DFT results

YScAlN3 (P3m1) (+2% uniaxial strain along [0001]) was studied in LAK, where its mean electron effective mass equals 0.34 m_e.